First-principles data

compound; case; method; remark; C_Q (e²qQ/h) of ¹⁷O [MHz]; quadrupolar asymmetry parameter ηQ
amorphous InGaZnO4; "O atom (bonded to 2 In and 2 Zn; 2.65 Å from the defect) at an O vacancy holding one H (charge -1; as H on metal; the missing O was bonded to 1 In, 2 Ga and 1 Zn; nearest metals Ga at 2.0 Å, Zn at 2.0 Å, Ga at 2.2 Å, In at 2.4 Å and Zn at 3.3 Å)"; r2SCAN; "such values missed their lab check; a learned potential made the glass; it may ionize in a larger cell; metals trap two of the electrons, and in HSE06 such forms are almost never as stable as charge +1"; -2.73; 0.72